Simulation summary

formula  space group  case  method  remark  result
amorphous SiO$_{2}$ surface with an OH density of 4.1 nm⁻²  -  (2,4-dimethylpentadienyl)(ethylcyclopentadienyl)ruthenium adsorbed on a full inhibitor layer of trimethoxy(propyl)silane (bound by Si(nPr)(OMe)3 + H* → SiC5H13O2* + CH4O; 2.8 per nm²), at a gas pressure of 10 Pa, in a 1.45 nm² simulation cell  transition-state theory on r2SCAN+rVV10  not checked against measurements; one patch of a glass that a learned potential made; the slab has a lower form; with estimated vibrations  log10 of the equilibrium fractional coverage by the intact molecule, ignoring reactions (250 °C) -9.7
zinc-blende SiGe  F-43m  B on Ge's site next to P on Si's site, an ordered alloy, charge 0  DFT-r2SCAN  such values missed their lab check; one k-point can split like atoms by about 0.3 eV  initial-state Si 2p binding-energy shift from the perfect crystal (mean over 3 atoms 2.7 Å from the defect's centre) -0.02 eV; initial-state Ge 2p binding-energy shift from the perfect crystal (mean over 3 atoms 3.0 Å from the defect's centre) 0.52 eV; initial-state Ge 2p binding-energy shift from the perfect crystal (mean over 6 atoms 4.0 Å from the defect's centre) -0.05 eV; initial-state Ge 2p binding-energy shift from the perfect crystal (mean over 2 atoms 4.8 Å from the defect's centre) -0.03 eV; initial-state Si 2p binding-energy shift from the perfect crystal (mean over 3 atoms 5.0 Å from the defect's centre) 0.12 eV; initial-state Si 2p binding-energy shift from the perfect crystal (mean over 2 atoms 5.6 Å from the defect's centre) -0.11 eV